Simulation summary

[GGA-PBEsol] AlSe2Y3 (001) surface (Immm, No. 71), 6.3-Å-thick slab: work function Φ = 3.0 eV
[GGA-PBEsol] CdZn4O5 (I-4), (100) surface, 11.0 Å film: calculated direct gap E_g,dir = 0.711 eV
[GGA-PBEsol] hcp Ru, substitutional Al impurity (Al_Ru), substituted fraction x = 1/36: density of states N(E) averaged over approximately E_F ± 0.4 eV = 0.826 states/eV per atom
[r2SCAN+SOC] PtSe3TaTe (Cm, No. 8), atomically thin sheet, 1L: calculated band gap = 0.0 eV